Simulation summary

When HoH2Cl [R-3m] is calculated with HSE06 (remark: 4f levels left out), the theoretical band gap is 2.46 eV. When Fe-langasite Sr3Fe3TaSi2O14 is calculated with HSE06, the theoretical band gap is 4.17 eV.